DFT results

formula & symmetry & method & remark & result \\
\hline
Ac2NiCoO6 & P-3m1 & r²SCAN+U & - & largest atom-resolved magnetic moment 1.61 Bohr magnetons; magnetization 0.29 T; energy advantage of parallel spin alignment over the best alternative arrangement 10 meV per magnetic atom \\
EuZnAlO4 & R3m, No. 160 & r²SCAN & the magnetic order is undecided & largest atom-resolved magnetic moment 5.94 Bohr magnetons; magnetization 0.82 T; energy advantage of parallel spin alignment over the best alternative arrangement 0.0 meV per magnetic atom \\
bismuth iron chromium oxide (Bi2FeCrO6) & Pc, No. 7 & r²SCAN+U & - & largest atom-resolved magnetic moment 3.90 Bohr magnetons; magnetization 0.00 T; energy advantage of parallel spin alignment over the best alternative arrangement -87 meV per magnetic atom \\
cobalt dioxide (CoO2) & Pnnm, No. 58 & r²SCAN+U & - & largest atom-resolved magnetic moment 0.36 Bohr magnetons; magnetization 0.47 T; magnitude of the spin polarization at the Fermi level 100 %; energy advantage of parallel spin alignment over the best alternative arrangement 27.4 meV per magnetic atom \\